* Li<sub>4</sub>CrWPo<sub>2</sub>O<sub>12</sub> [P1]: DFT-r2SCAN O 2p orbital occupancy per atom 4.9, occupied O 2p band centre relative to the VBM -2.52 eV
* Ca<sub>4</sub>Te<sub>3</sub>S [P2/c]: r2SCAN+rVV10 shifted to the HSE06 gap calculated absorption edge offset above E<sub>g</sub> 0.99 eV, direct absorption onset at α = 10 μm⁻¹ 3.46 eV, direct optical absorption coefficient α at λ = 589 nm 0.00 per μm, limiting efficiency of a 0.5-micrometre-thick solar cell based on the direct absorption spectrum 1.8 %
* Sm<sub>2</sub>Ni<sub>2</sub>In [Cmmm]: DFT-r2SCAN width of the photon-energy range with hyperbolic dispersion 0.00 eV, average interband contribution to Im(ε) in the 800–2500 nm range 37
* Rh<sub>4</sub>Zn<sub>3</sub>Al [P4/mmm]: DFT-r2SCAN ⟨V<sub>Bader</sub>⟩(Rh) 17.4 Å^3, ⟨V<sub>Bader</sub>⟩(Zn) 10.5 Å^3, ⟨V<sub>Bader</sub>⟩(Al) 4.9 Å^3